Calculated properties

Ru (0001), bare, reaction HfCl4 → HfCl4* (between the inhibitors) at a full inhibitor layer of ethanol (bound by EtOH → C2H5O* + ½ H2; 5.7 per nm²), 1.57 nm² cell, gas at 10 Pa by transition-state theory on r2SCAN+rVV10 (remark: not checked against measurements; from a constrained structure, not a true saddle; the inhibitors move aside, over an unknown barrier; the top may be a constrained point on the way into the layer; with estimated vibrations) → Arrhenius Ea of the reaction from the adsorbed state at 250 °C 0.25 eV, log10(k/s⁻¹) from the adsorbed state at 250 °C 9.7
amorphous SiO2 with 4.1 OH per nm², reaction [C8H17O3P]H* + HfCl4 → [C8H17O3P]HfCl3* + HCl at a full inhibitor layer of octylphosphonic acid (bound by OctPO3H2 + OH* → PC8H18O3* + H2O; 4.1 per nm²), 1.45 nm² cell, gas at 10 Pa by transition-state theory on rev-vdW-DF2//r2SCAN+rVV10 (remark: not checked against measurements; a higher saddle may lie on the way; from a constrained structure, not a true saddle; one patch of a glass that a learned potential made; the slab has a lower form; the top may be a constrained point on the way into the layer; with estimated vibrations) → Arrhenius Ea of the reaction from the adsorbed state at 250 °C 0.69 eV, log10(k/s⁻¹) from the adsorbed state at 250 °C 5.4, log10 of the reactive sticking probability at 250 °C -8.0